DFT results

## amorphous SiO2 with a methylated surface, used as a model of SiOCH, having 2.8 Si-CH3 and 1.4 OH per square nanometer, AsH3 adsorbed, surface cell area 1.45 nm², p = 10 Pa
transition-state theory on rev-vdW-DF2//r2SCAN+rVV10 results
remark: not checked against measurements; one patch of a glass that a learned potential made; the slab may have a lower form
log10 θeq of the intact molecule at 250 °C, neglecting reactions: -7.6